First-principles data

Na₂SiSeO₆ (R3)
functional: HSE06
calculated E_g: 4.9 eV

Ni₂VSi₃ (P4̄m2)
functional: r2SCAN
V/N: 13 Å^3/atom